Computed values

| formula | system | functional | remark | log₁₀ of the equilibrium fractional surface coverage of the undissociated molecule at 250 °C, reactions excluded |
|---|---|---|---|---|
| a-Si3N4 slab terminated by NH2 (4.3 nm⁻²) and NH (4.3 nm⁻²) | (cyclopentadienyl)tris(dimethylamido)hafnium adsorbed on a full inhibitor layer of butanal (bound by butanal → C4H8O*; 0.9 per nm²), 1.16 nm² cell, gas at 10 Pa | transition-state theory on rev-vdW-DF2//r²SCAN+rVV10 | not checked against measurements; one patch of a glass that a learned potential made; the slab has a lower form; with estimated vibrations | -6.6 |
| amorphous SiO2 with 4.1 OH/nm² | tetrakis(dimethylamido)hafnium adsorbed on a full inhibitor layer of tris(dimethylamino)(methyl)silane (bound by SiMe(NMe2)3 + H* → SiC5H15N2* + C2H7N; 1.4 per nm²), less one molecule per cell,, 1.45 nm² cell, gas at 10 Pa | transition-state theory on ωB97M-V//r²SCAN+rVV10 | not checked against measurements; one patch of a glass that a learned potential made; the slab has a lower form; with estimated vibrations | -4.0 |
| clean tungsten (110) surface | HfCl4 adsorbed on a full inhibitor layer of trimethoxy(phenyl)silane (bound by SiPh(OMe)3 → SiC9H13O3* + ½ H2; 1.3 per nm²), 1.48 nm² cell, gas at 10 Pa | transition-state theory on optB88-vdW//r²SCAN+rVV10 | not checked against measurements; the inhibitors move aside, over an unknown barrier; with estimated vibrations | -1.0 |
| clean ruthenium (0001) surface | benzoic acid adsorbed, 1.01 nm² cell, gas at 10 Pa | transition-state theory on rev-vdW-DF2//r²SCAN+rVV10 | this method missed its lab check on desorption | 0.0 |